DFT results

At the r2SCAN level, intermetallic ScAgAu₂Al₂ (space group P3̄m1, #164) shows a Vzz at the Sc nucleus of -1.48 ×10²¹ V/m², a Sc quadrupolar asymmetry parameter ηQ of 0.00, a Sc quadrupolar coupling magnitude of 7.88 MHz, a highest ν_NQR(Sc) of 1.69 MHz, a Vzz at the Ag nucleus of -3.32 ×10²¹ V/m² and an Ag quadrupolar asymmetry parameter ηQ of 0.00.

According to r2SCAN, Sr2Cu4AuAs3 (space group P-4m2) has an interband imaginary permittivity ε″ at 3 eV of 11 and an interband imaginary permittivity ε″ at 5 eV of 7.2.

According to r2SCAN+rVV10, MnCs₂P₂Se₆ (space group P2₁/c, #14) has a formation energy from the elements of -0.82 eV per atom.

At the r2SCAN+rVV10 level, bismuth copper telluride (BiCu₂Te₃) (space group Cc, #9) shows a N(EF) with SOC of 0.49 per eV per atom.